DFT results

aqueous-phase attack of the H2F3⁻ ion that cleaves the Si–N bond of Si(OH)F2-NHSiH3 (a cluster representing silicon nitride), 3 further explicit waters, etchant at 1 mol/L, associative path by PBE0-D3(BJ)/SMD//B3LYP-D4 (remark: this method missed its lab check; no saddle was found, so a constrained structure stands in for it) → Gibbs free energy of TS3 (Si-N bond cleavage) relative to the separated reactants at 25 °C -0.9 kJ mol⁻¹